First-principles data

| formula | space group | theory | energy measured from that of the P2/c ordering with an unlike-pair fraction of 0% [meV per atom] |
|---|---|---|---|
| sodium indium tungstate | P2, No. 3 | r2SCAN | 5.688 |